Calculated properties

* Zr₃CP (Cmcm): PET-MAD-S 1.6 (machine-learned potential) G_VRH 92.85 GPa, Hill Young's modulus E_H 228.7 GPa, isotropic Poisson ratio (VRH) 0.231, longitudinal sound speed in the polycrystalline material 6.486 km s⁻¹, speed of sound (shear waves, polycrystal) 3.834 km s⁻¹, Θ_D (elastic) 495.2 K